[r²SCAN+U] Eu2CrSnO6 (Fm-3m): states at Fermi level with spin-orbit coupling = 0.93 per eV per atom
[DFT (r2SCAN)] La2Rh3AuGa4 (P-4m2): states at Fermi level with spin-orbit coupling = 0.81 per eV per atom
[DFT (r2SCAN)] Cr2Pt5Al (Pbam): states at Fermi level with spin-orbit coupling = 0.63 per eV per atom, cohesive energy with spin-orbit coupling = 5.10 eV/atom
[DFT (r2SCAN)] BaPt2ZnAl (I-4m2): states at Fermi level with spin-orbit coupling = 0.41 per eV per atom
[r²SCAN+rVV10] CaLa2CoBi (P4/mmm): states at Fermi level with spin-orbit coupling = 0.47 per eV per atom
[DFT (r2SCAN)] La5AuGa4 (P4/mmm): states at Fermi level with spin-orbit coupling = 0.67 per eV per atom
[r²SCAN+rVV10] Cs2AuZnO (P2_1/m): states at Fermi level with spin-orbit coupling = 0.12 per eV per atom
[DFT (r2SCAN)] Hf2VNi9 (P4/mmm): states at Fermi level with spin-orbit coupling = 0.32 per eV per atom, cohesive energy with spin-orbit coupling = 5.17 eV/atom